{"compound": "Ir2/Ru(0001)", "system": "lowest form found, unreacted with the surface", "method": "r2SCAN+rVV10", "remark": "this method missed its lab check", "binding energy per atom against isolated adatoms (positive if bound) [eV]": 0.21, "energy to detach one atom as an isolated adatom [eV]": 0.41, "energy per atom relative to the bulk metal [eV]": 1.24, "binding energy per atom against free atoms (positive if bound) [eV]": 6.34}